{"compound": "Zr5CSb3", "space_group": "P63/mcm", "method": "r2SCAN", "E_form [eV atom⁻¹]": -0.88}